Task: estimate the harmonic transition-state theory on RPBE//rev-vdW-DF2 result for H loss from cyclo[CCH2CH2CHCHCH2CH2CH]* to the surface, giving cyclo[CCH2CH2CHCHCHCH2CH]* + H*, on Rh(211).
Answer: log10 of the forward rate constant in s⁻¹ (200 °C) 7.8, log10 of the forward rate constant in s⁻¹ (300 °C) 8.7, log10 of the forward rate constant in s⁻¹ (400 °C) 9.3 and log10 of the backward rate constant in s⁻¹ (300 °C, per site at unit coverages) 6.4

Q: What does harmonic transition-state theory on optB88-vdW//rev-vdW-DF2 give for the reaction MoO(CH3)Cl2* → MoO(CH3)Cl* + Cl* on Mo(110) (remark: the same calculation in rev-vdW-DF2 missed its lab check on barriers; a bond is so stretched that an adsorbate may be little more than its pieces)?
A: The log10 of the forward rate constant in s⁻¹ (200 °C) is 11.3, the log10 of the forward rate constant in s⁻¹ (300 °C) is 11.5 and the log10 of the forward rate constant in s⁻¹ (400 °C) is 11.6.

Q: What does harmonic transition-state theory on optB88-vdW//rev-vdW-DF2 give for the reaction Ir(EtCp)* + H* → Ir* + EtCpH* on Ir(211) (EtCpH: 1-ethylcyclopentadiene) (remark: the same calculation in rev-vdW-DF2 missed its lab check on barriers; the saddle is only one stage's, and another may be higher; DFT didn't follow the whole path)?
A: The log10 of the forward rate constant in s⁻¹ (200 °C, per site at unit coverages) is -1.8, the log10 of the forward rate constant in s⁻¹ (300 °C, per site at unit coverages) is 1.0, the log10 of the forward rate constant in s⁻¹ (400 °C, per site at unit coverages) is 2.9 and the log10 of the backward rate constant in s⁻¹ (300 °C, per site at unit coverages) is 4.5.

Q: What does harmonic transition-state theory on RPBE//rev-vdW-DF2 give for the reaction Ta(CH3O)2* + H* → Ta(CH3O)* + CH3OH* on Al-terminated Al3Ta(110) (remark: the saddle is only one stage's, and another may be higher; DFT didn't follow the whole path)?
A: The log10 of the forward rate constant in s⁻¹ (200 °C, per site at unit coverages) is -0.7, the log10 of the forward rate constant in s⁻¹ (300 °C, per site at unit coverages) is 1.9, the log10 of the forward rate constant in s⁻¹ (400 °C, per site at unit coverages) is 3.7 and the log10 of the backward rate constant in s⁻¹ (300 °C, per site at unit coverages) is 8.0.

Task: estimate the harmonic transition-state theory on rev-vdW-DF2 result for the formation of 2 carbon adatoms from surface-bound C2 on the aluminum/iridium-terminated (110) facet of IrAl (remark: this method missed its lab check on barriers; the surface itself rearranges; only an estimate, as no saddle converged).
Answer: log10 of the forward rate constant in s⁻¹ (200 °C) -10.6, log10 of the forward rate constant in s⁻¹ (300 °C) -6.5, log10 of the forward rate constant in s⁻¹ (400 °C) -3.5 and log10 of the backward rate constant in s⁻¹ (300 °C, per site at unit coverages) 5.0

Task: estimate the harmonic transition-state theory on RPBE//rev-vdW-DF2 result for the reaction Mo((CH3)3CN)(N(CH3)2)2* → Mo(N(CH3)2)2* + (CH3)3CN* on Si-terminated tetragonal MoSi2(112) (remark: the barrier may be far too high, as the path may not begin at the reactant's lowest pose).
Answer: log10 of the forward rate constant in s⁻¹ (200 °C) 1.5, log10 of the forward rate constant in s⁻¹ (300 °C) 3.5, log10 of the forward rate constant in s⁻¹ (400 °C) 4.9 and log10 of the backward rate constant in s⁻¹ (300 °C, per site at unit coverages) -2.1

Task: estimate the harmonic transition-state theory on r²SCAN+rVV10//rev-vdW-DF2 result for cyclo[C(C(C)(CH3))CCC(CH2)CHCH]_ad + O_ad → cyclo[C(C(C)(CH3))CCC(CH)CHCH]_ad + OH_ad on the (0001) surface of Ru (remark: the same calculation in rev-vdW-DF2 missed its lab check on barriers).
Answer: log10 of the forward rate constant in s⁻¹ (200 °C, per site at unit coverages) -4.8, log10 of the forward rate constant in s⁻¹ (300 °C, per site at unit coverages) -1.7, log10 of the forward rate constant in s⁻¹ (400 °C, per site at unit coverages) 0.6 and log10 of the backward rate constant in s⁻¹ (300 °C, per site at unit coverages) 7.8

Q: What does harmonic transition-state theory on rev-vdW-DF2 give for the reaction CH3C(CH2)NCHC* → CH3C(CH)NCHC* + H* on Si-terminated CoSi2(111) (remark: this method missed its lab check on barriers)?
A: The log10 of the forward rate constant in s⁻¹ (200 °C) is 11.7, the log10 of the forward rate constant in s⁻¹ (300 °C) is 11.9, the log10 of the forward rate constant in s⁻¹ (400 °C) is 12.1 and the log10 of the backward rate constant in s⁻¹ (300 °C, per site at unit coverages) is 7.6.

Task: estimate the harmonic transition-state theory on RPBE//rev-vdW-DF2 result for the transfer of one hydrogen atom from adsorbed Mo(NH2)(CO)4 to the Mo/N-terminated β-Mo2N(001) surface to leave adsorbed Mo(NH)(CO)4 (remark: only an estimate, as no saddle converged).
Answer: log10 of the forward rate constant in s⁻¹ (200 °C) 3.6, log10 of the forward rate constant in s⁻¹ (300 °C) 5.5, log10 of the forward rate constant in s⁻¹ (400 °C) 6.8 and log10 of the backward rate constant in s⁻¹ (300 °C, per site at unit coverages) 5.0

Q: What does harmonic transition-state theory on optB88-vdW//rev-vdW-DF2 give for the surface reaction CH2C(O)CHC(CH2)O_ads → CH2C(O)CHCO_ads + CH2_ads over Ni(111) (remark: the same calculation in rev-vdW-DF2 missed its lab check on barriers)?
A: The log10 of the forward rate constant in s⁻¹ (200 °C) is 3.7, the log10 of the forward rate constant in s⁻¹ (300 °C) is 5.4, the log10 of the forward rate constant in s⁻¹ (400 °C) is 6.7 and the log10 of the backward rate constant in s⁻¹ (300 °C, per site at unit coverages) is 8.0.

Q: What does harmonic transition-state theory on optB88-vdW//rev-vdW-DF2 give for the dissociation of adsorbed RuH(PF3)3 into adsorbed Ru(PF3)3 and adsorbed H on the Ru/Si-terminated (110) surface of CsCl-type RuSi (remark: the same calculation in rev-vdW-DF2 missed its lab check on barriers)?
A: The log10 of the forward rate constant in s⁻¹ (200 °C) is 3.1, the log10 of the forward rate constant in s⁻¹ (300 °C) is 5.0, the log10 of the forward rate constant in s⁻¹ (400 °C) is 6.4 and the log10 of the backward rate constant in s⁻¹ (300 °C, per site at unit coverages) is 5.2.

Task: estimate the harmonic transition-state theory on RPBE//rev-vdW-DF2 result for the elementary step *PtF6 + *SiI3 → *PtF5 + *SiFI3 on the Si-terminated (011) surface of PtSi (b < a < c setting) (remark: a pose with a barely broken bond is lower; no saddle, as the path falls straight to the products; further bonds break past the saddle).
Answer: log10 of the forward rate constant in s⁻¹ (200 °C, per site at unit coverages) 12.4, log10 of the forward rate constant in s⁻¹ (300 °C, per site at unit coverages) 12.5, log10 of the forward rate constant in s⁻¹ (400 °C, per site at unit coverages) 12.5 and log10 of the backward rate constant in s⁻¹ (300 °C, per site at unit coverages) 4.6